α-cristobalite SiO2(101) surface with 4.9 single silanols/nm², etch step (*O)2SiF2 + CH2F2(g) → (*O)SiF3 + *OCH2F (CH2F2 breaking the Si-O back bond; once the site has reacted with 1 HF), cell area 1.63 nm² / r²SCAN+rVV10 (remark: charges from the smooth valence density) / Bader charge of the reacting Si atom at the transition state: 3.29 e / Bader charge of the reacting O atom at the transition state: -1.55 e / Bader charge of the reacting C atom at the transition state: 0.78 e / Bader charge of the reacting F atom at the transition state: -0.80 e